First-principles data

compound, space group, theory, average distance from the Cu site to its 5 nearest neighbors [angstrom]
CuTe₂S, Cm, r2SCAN, 2.599
BaCu₂SiSe₂Te₂, C2, HSE06, 2.598